Simulation summary

monoclinic hafnium oxide (P21/c), barium atom occupying a hafnium lattice site neighboring a niobium atom occupying a hafnium lattice site, charge 0, spin 1/2, about C1 symmetry, nucleus: Hf with 7 O at 1.97 to 2.46 Å, 2.26 Å from the atom with the most spin by PBEsol on HSE06 geometries (remark: this charge is never the stable one) → spin-up minus spin-down electron count in the atom's Voronoi cell -0.009 electrons
4H-silicon carbide, scandium atom occupying a silicon lattice site neighboring a vacancy on the carbon sublattice, 4H polytype, charge -2, spin 1/2, on the hexagonal site of C and the quasi-cubic site of Si, about Cs symmetry, nucleus: Sc with 4 C at 2.18 to 2.95 Å, part of the defect and with the most spin by r²SCAN on HSE06 geometries → spin-up minus spin-down electron count in the atom's Voronoi cell 0.212 electrons